First-principles data

## wz-AlN:Ga,Gd with 4.17% Ga and 4.17% Gd as percentages of all cation sites, zero stress, single Al₄₄Ga₂Gd₂N₄₈ SQS, lowest-energy unconstrained switching path found, 48 f.u. reversed
r2SCAN+rVV10 results
remark: 4f levels left out
volume per cation at the transition state: 21.80 Å^3
axial ratio c/a of the saddle-point configuration: 1.606
computed bandgap (at the transition state): 3.86 eV

## bare MgO(100), band of the umbrella of CH3 bonded to N (mixed with the antisymmetric deformation of CH3 bonded to Si; 2 modes per cell) at the reacting site after the step SiMe3(NMe2) → SiMe3* + NMe2*, 1.4 nm² cell
rev-vdW-DF2 results
remark: such values missed their lab check in r2SCAN+rVV10; the product may have lower forms
harmonic vibrational frequency (intensity-weighted average): 1385 cm-1

## low-cristobalite SiO₂(101) (single-silanol coverage: 4.9 nm⁻²), band of the symmetric Si-C stretch of CH3 bonded to Si (one mode per cell) at the reacting site after the step Hf-O-H* + SiMe3(NMe2) → Hf-O-SiMe3* + HNMe2 (earlier: HfCl4 binds at O-H and loses Cl as HCl, then H2O replaces the grafted group's Cl with OH, releasing HCl (three times)), 1.6 nm² surface cell
r2SCAN+rVV10 results
remark: not checked against measurements; the product may have lower forms
infrared intensity I⊥ (per cell, field perpendicular to the surface plane): 2.7 km/mol

## formation of CH₂OH* and H* from CH₃OH* on the Mo(321) slab with Cp preadsorbed at a surface density of 2.4 nm⁻², supercell area of 1.67 nm²
RPBE//rev-vdW-DF2 results
remark: the layer has a lower arrangement that the search missed; the clean surface's cell may differ in width
difference in gas-referenced transition-state energy between the covered and clean surfaces (covered − clean): 0.93 eV

## 2H-AlN, pair made of the N vacancy and Sc on the Al site, charge +2, spin 1/2, about Cs symmetry, nucleus: Al with 4 N at 1.86 to 1.91 Å, 6.17 Å from the atom with the most spin, mean of 2 alike
r2SCAN on HSE06 geometries results
remark: the isotropic part lacks core polarization
isotropic component of the aluminum-27 hyperfine interaction: 6.49 MHz
b(²⁷Al) = (A∥ − A_iso)/2: 0.65 MHz

## clean Al(111) single-crystal surface, ordered monolayer of the thiol C18H38S (R-SH → RS* + ½ H2, R = octadecyl), 3.63 molecules per square nanometre, with 1 in the computational cell
rev-vdW-DF2 results
N_gauche in the tails: 0 per cell
average number of molecule–surface bonds: 2 per molecule
mean d(S_mol–Al_surf): 2.45 Å

## bare GaP(110), reaction Sb(CH3)3(g) → Sb(CH3)2* + CH3* (dissociative adsorption; Sb(CH3)2 goes to the P atom and CH3 to the Ga atom) at two bonded surface atoms (bare Ga and bare P), cell area 1.25 nm²
RPBE//r2SCAN+rVV10 results
remark: r2SCAN+rVV10 missed its lab check on barriers; a higher saddle may lie on the way
transition-state energy above the adsorbed reactants: 1.68 eV
relative energy of the TS (separated reactants = 0): 1.46 eV
reverse barrier: 1.68 eV

## GaEt3 adsorbed on bare hexagonal La2O3(0001), adsorbed as the whole molecule, 0.83 per square nanometre
r2SCAN+rVV10 results
sum of the net atomic Bader charges over the adsorbate: -0.13 e
shift in the local vacuum level above the surface upon adsorption: 0.29 eV